r2SCAN+rVV10 gives a neutral Li interstitial defect (Li_i) in Ti2Al2GeO9 (C2/m) (supercell of 56 atoms) (remark: doubtful: the cell isn't fully relaxed) a calculated widest gap in the density of states around E_F of 2.391 eV and a calculated energy of the lowest unoccupied state relative to the highest occupied state of 0.372 eV.
DFT (r2SCAN) predicts that a neutral O vacancy defect (Vac_O) (site 2 of 6) in BaSe2Mo2O11 (Cmc21) (supercell of 32 atoms) has a calculated widest gap in the density of states around E_F of 2.246 eV and a calculated energy of the lowest unoccupied state relative to the highest occupied state of 0.550 eV.
hybrid DFT (HSE06) gives Ba8RhPt3 (R-3m) a density of electronic states g(E) within roughly 0.4 eV on either side of the Fermi level of 0.502 states/eV per atom.
r2SCAN+SOC predicts that a neutral As-on-P antisite (As_P) in La8As3P3N (R-3m) (30-atom supercell, referenced to the pure elements) (remark: doubtful: it includes the strain energy of another functional's geometry) has a ΔE_f of 0.05 eV.
HSE12s predicts that a (001)-cut slab of Ag8Y3 (~11 Å slab cut parallel to {210} of the cubic parent structure, with Li occupying the outermost Ag sites) has an E_vac − E_F of 3.13 eV.
SevenNet-0 (machine-learned potential) gives NbTa6 (R-3) a bulk modulus B of 194 GPa.
DFT (r2SCAN) gives Mn replacing Ru (Mn_Ru) in Ni7Ru (Fm-3m) (on 1 of 4 sublattice sites) a lattice parameter a of 7.069 Å, an average distance from the dopant site to its 12 nearest neighbors of 2.495 Å and a relative variation of the volume per atom of -0.617 %.
DFT (r2SCAN) gives Cd replacing Ag (Cd_Ag) in Al2AgLiSe4 (I-42m) (on 1 of 5 sublattice sites) a lattice parameter a of 5.602 Å, a lattice constant c of 12.28 Å, an average distance from the dopant site to its 4 nearest neighbors of 2.663 Å and a relative variation of the volume per atom of 1.613 %.